NaCaLuF6 in P3, #143
functional: r2SCAN
bulk modulus: 92 GPa